Simulation summary

DD-r2SCAN gives Y on Hf's site next to a vacancy of O in monoclinic HfO2 (P21/c) (on the O site with 3 Hf neighbours at a mean 2.08 Å, net spin 0 μB at charge -1 and 1 μB at charge -2) (remark: the pair isn't bound at some charges; from an extrapolated curve; such barriers missed their lab check, and real ones can be far lower) a classical electron trapping barrier from configuration-coordinate potential energy curves, defect charge -1 before capture of 0.03 eV and a Marcus-theory energy barrier to electron capture, initial charge -1 of 0.03 eV.